{"compound": "reaction CH3OH* → CH3* + OH* on Ru(0001) precovered with 1.9 (MeCp) per nm²", "system": "in-plane cell area 1.59 nm²", "method": "r²SCAN+rVV10//rev-vdW-DF2", "remark": "the same calculation in rev-vdW-DF2 missed its lab check on clean surfaces' barriers", "activation barrier from the adsorbed reactant [eV]": 1.42, "reverse activation barrier from the separately adsorbed products [eV]": 2.54, "energy of the transition state relative to the gas-phase reactant [eV]": 0.71}
{"compound": "Si–O bond hydrolysis of Si(OH)F2-OH in water", "system": "extra explicit H2O: 3, medium: pure water, mechanism: associative", "method": "DLPNO-CCSD(T)/CBS//B3LYP-D4 plus ωB97M-V/SMD solvation", "remark": "this method missed its lab check", "Gibbs energy of the first intermediate relative to the separated reactants (adduct, 25 °C) [kJ/mol]": 22.2, "Gibbs energy of the second transition state relative to the separated reactants (H transfer, 25 °C) [kJ/mol]": 38.0, "Gibbs energy of the second intermediate relative to the separated reactants (adduct, 25 °C) [kJ/mol]": 37.5, "Gibbs energy of the third transition state relative to the separated reactants (H transfer, 25 °C) [kJ/mol]": 38.0, "Gibbs energy of the third intermediate relative to the separated reactants (adduct, 25 °C) [kJ/mol]": 23.1}
{"compound": "near-surface diffusion of P deeper into Al/Ir-terminated IrAl(110)", "system": "2.0 P·nm⁻², most stable surface site → most stable 2.15–4.3 Å subsurface site", "method": "rev-vdW-DF2", "remark": "not checked against measurements; a whole plane shifted sideways, so it may depend on the slab's size; a lower route may have been missed; rough, as the saddle is mainly a motion of other atoms; the saddle leads to a state with a displaced host atom", "zero-point correction to the barrier [eV]": 0}
{"compound": "glassy GeSe2", "system": "one Xe atom, at rest in the lowest-energy site of one cell, centered 3.56 Å from the nearest atom of the pristine glass, shortest contact Xe–Se 3.78 Å", "method": "r²SCAN+rVV10", "remark": "a learned potential made the glass", "harmonic wavenumber of the guest with the glass held still (highest mode) [cm-1]": 60, "harmonic wavenumber of the guest with the glass held still (2nd highest mode) [cm-1]": 40, "harmonic wavenumber of the guest with the glass held still (3rd highest mode) [cm-1]": 20}
{"compound": "Al(N(CH3)2)2F* → Al(N(CH3)2)2* + F* on the Al-terminated Ni2Al3(10-11) surface", "method": "rev-vdW-DF2", "remark": "this method puts whole depositions too far uphill", "reaction energy (each species adsorbed separately) [eV]": 0.48}
{"compound": "vacuum-separated Hf0.5Zr0.5O2 (001) slab containing 6 cation layers and constructed from the monoclinic structure (space group P21/c)", "system": "Hf and Zr in alternate planes, 2×1 cell, bare, doped with 1 La for Hf and 1 interstitial H per 53 Å² cell, dopants in the middle layers", "method": "r²SCAN+rVV10", "remark": "not checked against measurements", "mean change on doping in the bond vectors of cation layer 1 (counted from the face with the higher vacuum level before doping) [Å]": 0.13, "mean change on doping in the bond vectors of cation layer 2 (counted from the face with the higher vacuum level before doping) [Å]": 0.28, "mean change on doping in the bond vectors of cation layer 3 (counted from the face with the higher vacuum level before doping) [Å]": 0.29, "mean change on doping in the bond vectors of cation layer 4 (counted from the face with the higher vacuum level before doping) [Å]": 0.14, "mean change on doping in the bond vectors of cation layer 5 (counted from the face with the higher vacuum level before doping) [Å]": 0.07, "mean change on doping in the bond vectors of cation layer 6 (counted from the face with the higher vacuum level before doping) [Å]": 0.04}
{"compound": "SiHCl2 on Me-amd-precovered Ni/Si-terminated NiSi(111) (1.9 Me-amd/nm²)", "system": "1.54 nm² cell, Me-amd: N,N'-dimethylacetamidinate", "method": "optB88-vdW//rev-vdW-DF2", "remark": "the same calculation in rev-vdW-DF2 missed its lab check on clean surfaces; the layer rearranges into a higher form than its reference, and a lower one may exist; the search may have missed a lower arrangement of the layer", "formation energy (against HCl(g), SiH4(g) and H2(g)) [eV]": -2.90}
{"compound": "monoclinic hafnium oxide", "space_group": "No. 14", "system": "oxygen-site carbon next to hafnium-site tin (CO–SnHf), 3-coordinate O site, mean O–Hf bond length 2.08 Å, spin-only moments 0 μB (charge +2) and 1 μB (charge +1), charge +2 in a higher-lying local minimum", "method": "HISS", "remark": "one charge is never the lowest (negative U)", "mass-weighted displacement ΔQ between the charge states (+2/+1) [amu^½ Å]": 2.90, "largest displacement of an atom between the charge states (+2/+1) [Å]": 0.21}
{"compound": "amorphous mixed oxide of indium, gallium and zinc in the atomic proportions 5:1:6", "system": "In atom (bonded to 5 O; to 6 O without the defect; 3.40 Å from the defect) at interstitial H (charge -1; as a hydroxyl; nearest metals Zn at 2.6 Å, In at 2.7 Å, Ga at 2.8 Å, In at 2.9 Å and In at 2.9 Å)", "method": "LAK on r²SCAN geometries", "remark": "such values missed their lab check, which had only other elements; a learned potential made the glass; it may ionize in a larger cell; metals trap two of the electrons, and in HSE06 such forms are almost never as stable as charge +1", "quadrupole coupling C_Q of ¹¹⁵In [MHz]": 231}
{"compound": "bare β-Si3N4(0001)", "system": "N atom (bonded to 2 C and Ta, and to Si of the surface; N-C 1.49 to 1.50 Å, N-Ta 2.38 Å, N-surface Si 1.85 Å) of intact adsorbed Ta(NMe2)5, coverage 0.67 per nm²", "method": "PBEsol ΔSCF on r²SCAN+rVV10 geometries", "remark": "not checked against measurements; the surface is metastable, as it has a lower form; at best metastable, as a reacted form is lower", "core-level N 1s binding-energy shift (relative to N bonded to 2 C and Ta in gaseous Ta(NMe2)5, a mean over 5 such atoms) [eV]": 1.98}
{"compound": "N/NiAl(110) with 13.0 N atoms nm⁻² adsorbed on the originally clean surface", "system": "surface area of 0.92 nm² per cell", "method": "r²SCAN+rVV10", "remark": "a rebuilt layer, which a real surface needn't reach; its electronic state is in doubt; r2SCAN+rVV10's magnetism here may be an artefact; this method missed its lab check on level shifts", "change in work function from the unmodified surface [eV]": -0.73}
{"compound": "W substituting for Ru at the Σ9 (221)[1-10] symmetric tilt grain boundary in CsCl-type RuAl", "system": "one solute atom per 0.80 nm²", "method": "r2SCAN", "remark": "not checked against measurements", "segregation energy from a substitutional site in bulk RuAl (negative if bound) (most stable site) [eV]": -1.06}
{"compound": "gallium zinc oxide (amorphous, 1 Ga per 1 Zn)", "system": "Ga atom (bonded to 5 O; 2.94 Å from the defect) at interstitial H (charge -1; as a hydroxyl; nearest metals Zn at 2.3 Å, Zn at 2.4 Å, Ga at 2.6 Å, Zn at 2.9 Å and Ga at 2.9 Å)", "method": "HSE06 on r²SCAN geometries", "remark": "such values missed their lab check; a learned potential made the glass; metals trap two of the electrons; includes a lasting rearrangement of the glass", "quadrupole coupling C_Q of ⁷¹Ga [MHz]": 15.2}
{"compound": "amorphous mixed oxide of indium, gallium and zinc in the atomic proportions 1:4:1", "system": "O atom (bonded to 2 Ga and 1 Zn; 3.10 Å from the defect) at an O vacancy (charge 0; the missing O was bonded to 3 Ga; nearest metals Ga at 1.5 Å, Ga at 1.6 Å, Ga at 2.6 Å, Ga at 3.5 Å and Zn at 3.5 Å)", "method": "LAK on r²SCAN geometries", "remark": "such values missed their lab check; a learned potential made the glass", "quadrupole coupling C_Q of ¹⁷O [MHz]": 4.14}
{"compound": "rhombohedral lanthanum aluminate", "system": "lanthanum vacancy (VLa), total magnetic moment 3 μB for q = 0 and 2 μB for q = -1", "method": "HSE06", "remark": "the spin is unsure", "transition level above valence band (0/-1) [eV]": 0.55, "transition level below conduction band (0/-1) [eV]": 4.91}
{"compound": "first intermediate in HF-induced W–O bond rupture in water for a WO2(OH)–OWO2OH cluster representing WO3", "system": "6 further explicit waters, etchant at 1 mol/L, a path on which the metal first binds the new group; at this point: with the bond whole and a new group other than water on the metal", "method": "B3LYP-D4/C-PCM", "W-O distance (bond to the leaving group) [Å]": 1.885, "W-F distance (new bond) [Å]": 1.942, "angle between the new bond and the bond to the leaving group [degrees]": 153}
{"compound": "bare β-Ga2O3(010)", "system": "C atom (bonded to 3 H and Si; one of 3 alike) of intact adsorbed SiMe3Cl, coverage 0.73 per nm²", "method": "HSE06 ΔSCF on r²SCAN+rVV10 geometries", "remark": "its lab check passed, but had no case like this; the surface is metastable, as it has a lower form; at best metastable, as a reacted form is lower", "core-level C 1s binding energy (from the vacuum level of the adsorbate-free surface, calibrated to one measured line) [eV]": 290.87}
{"compound": "zircon (ZrSiO4)", "system": "oxygen vacancy next to an oxygen vacancy (VO–VO), charge -3, spin 1/2, about C1 symmetry, nucleus: Zr with 6 O at 2.20 to 2.68 Å and 1 Zr at 3.09 Å, with the most spin", "method": "DD-PBE0 on HSE06 geometries", "remark": "hardly checked against measurements for such a metal; the orbital term is left out, and may be large; the isotropic part lacks core polarization", "axial ⁹¹Zr hyperfine coupling b (A∥ = a + 2b) [MHz]": 15.0}
{"compound": "hydroxylated m-ZrO2(-111) at a bridging OH coverage of 4.5 nm⁻²", "system": "C atom (bonded to 2 N, and to Zr of the surface) of intact adsorbed 1,3-dimethylimidazol-2-ylidene, surface coverage 0.75 nm⁻²", "method": "HSE06 ΔSCF on r²SCAN+rVV10 geometries", "remark": "not checked against measurements; a bond of the surface opens", "core-level C 1s binding-energy shift (relative to C bonded to 2 N in gaseous IMe) [eV]": 0.34}
{"compound": "hexagonal molybdenum ditelluride", "system": "molybdenum-site palladium (PdMo)", "method": "r²SCAN+rVV10 with HSE06 band edges", "remark": "a further charge may be stable", "lowest stable charge [e]": -1}
{"compound": "2H-aluminum nitride", "system": "aluminum-site yttrium next to a nitrogen vacancy (YAl–VN), lowest-energy configuration for each charge state", "method": "HSE06", "remark": "not checked against measurements", "change in formation energy at a hydrostatic volume change of -1.5% (charge 0) [meV]": 190, "change in formation energy at a hydrostatic volume change of +1.5% (charge 0) [meV]": -193, "change in formation energy at -2% biaxial strain in the (001) plane (charge 0) [meV]": 328, "change in formation energy at +2% biaxial strain in the (001) plane (charge 0) [meV]": -390, "change in formation energy at -1% strain under uniaxial stress along [100] in the most favourable orientation (charge 0) [meV]": 11, "change in formation energy at +1% strain under uniaxial stress along [100] in the most favourable orientation (charge 0) [meV]": -91}
{"compound": "niobium", "space_group": "No. 229", "method": "RPBE + Boltzmann transport", "remark": "the phonons aren't converged", "phonon-limited resistivity at 295 K [μΩ cm]": 17.6, "phonon-limited resistivity at 373 K [μΩ cm]": 22.6}
{"compound": "amorphous In-Ga-Zn oxide (In:Ga:Zn = 3:1:2)", "system": "Ga atom (bonded to 4 O; 3.94 Å from the defect) at interstitial H (charge -1; as a hydroxyl; nearest metals Ga at 2.4 Å, Ga at 2.5 Å, In at 2.6 Å, In at 2.7 Å and Zn at 3.2 Å)", "method": "r2SCAN", "remark": "such values missed their lab check; a learned potential made the glass; it may ionize in a larger cell; metals trap two of the electrons, and in HSE06 such forms are almost never as stable as charge +1", "quadrupole coupling C_Q of ⁷¹Ga [MHz]": -15.7, "field-gradient asymmetry η": 0.52}
{"compound": "Cl-substituted OH/Si(111) (one OH atop each outermost Si, 2.6 OH per nm² replaced)", "system": "reaction OH(surface) + HCl(g) → Cl(surface) + H2O(g), surface area of 1.15 nm² per cell", "method": "rev-vdW-DF2//r²SCAN+rVV10", "remark": "r2SCAN+rVV10 missed its lab check on metals", "mean reaction energy (from zero up to this coverage) [eV]": -0.20, "mean reaction energy (from 0.9 per nm² up to this coverage) [eV]": -0.19}